Computed values

With r2SCAN-D4//ωB97X-D3(BJ), we obtain for the gas-phase dissociative ionization e⁻ + Rh(CO)(NH3) → Rh(NH3)⁺ + CO + 2 e⁻ (remark: not checked against measurements) a thermochemical threshold energy at 0 K of 9.12 eV. With r2SCAN+rVV10, we obtain for interstitial H near the interface of h-BN on monolayer MoS2 (3.6 Å into the h-BN from interface 2, bonded to 1 N at charge +1, bonded to 2 B at charge -1, Fermi level at the VBM of monolayer MoS2, against H2 molecules) (remark: one site in one model; not converged with the cell's size; not checked against measurements) a formation energy (charge 0) of 2.53 eV and a formation energy (charge -1) of 4.10 eV. Calculations on HfCl4 adsorbed on Si(100) (2×1) reconstructed surface with every dimer atom capped by one H (supercell area of 1.18 nm²) with transition-state theory on ωB97M-V//r2SCAN+rVV10 (remark: not checked against measurements) yield a Arrhenius activation energy of molecular desorption (250 °C) of 0.48 eV, a log10 of the rate constant of molecular desorption in s⁻¹ (150 °C) of 10.5, a log10 of the rate constant of molecular desorption in s⁻¹ (250 °C) of 11.6, a log10 of the rate constant of molecular desorption in s⁻¹ (350 °C) of 12.4 and a log10 of the rate constant of molecular desorption in s⁻¹ (450 °C) of 12.9. Calculations on Hf₀.₅Zr₀.₅O₂ in the monoclinic P21/c structure with 1.56% O-site vacancies, uncompensated (in-plane lattice fixed to the polar phase's (001) plane at +2% biaxial strain, most stable orientation of this phase, one Hf₁₆Zr₁₆O₆₃ special quasirandom structure) with r2SCAN+rVV10 (remark: not checked against measurements) yield a shortest edge of the pseudocubic cell of 5.134 Å, a middle edge of the pseudocubic cell of 5.140 Å and a longest edge of the pseudocubic cell of 5.354 Å.